Calculated properties

1. thermal ALD of NiSi on Ni/Si-terminated NiSi(010) (axes b < a < c) from Ni(CH2CHCH2)Cp, then SiH3Cl, doses: 10 Pa for 2 s then 100 Pa for 10 s, with 5 s purges: a mean-field microkinetic model on RPBE//rev-vdW-DF2 (worse than guessing on published processes) (remark: this model missed its lab check; growth from the precursor alone may be false; the precursor already loosens a ligand as it lands; the model has no sink for the precursor's carbon, so any that stays limits growth; some by-products' volatility is assumed; saturation is unsure, as dense layers rebuild the surface; self-limited growth, with solid SiC favoured) net growth per cycle of nickel at a deposition temperature of 200 °C 2.3 atoms/nm², net growth per cycle of silicon at a deposition temperature of 200 °C 2.5 atoms/nm²
2. (EtCp)2Ni/(CH3)2NNH2 thermal ALD process for Ni on a Ni(111) surface, doses: 10 Pa for 2 s then 100 Pa for 10 s, with 5 s purges: a mean-field microkinetic model on r²SCAN+rVV10//rev-vdW-DF2 (worse than guessing on published processes) (remark: this model missed its lab check; the model has no sink for the precursor's carbon, so any that stays limits growth; no growth of Ni, with solid C favoured; that may be false, as this functional puts deposition too far uphill) net growth per cycle of nickel at a deposition temperature of 100 °C 0.00 atoms/nm², net growth per cycle of nickel at a deposition temperature of 200 °C 0.00 atoms/nm², net growth per cycle of nickel at a deposition temperature of 300 °C 0.00 atoms/nm², net growth per cycle of nickel at a deposition temperature of 400 °C 0.00 atoms/nm²